DFT results

When a Zn atom (bonded to 5 O at 1.92 to 2.23 Å) in underdense amorphous InGaZnO4 of density 5.53 g/cm³ (quenched, defect-free, sample ID 2) is calculated with HSE06 on r2SCAN geometries (remark: such values missed their lab check; a learned potential made the glass), the ⁶⁷Zn NQCC (C_Q) is -28.9 MHz.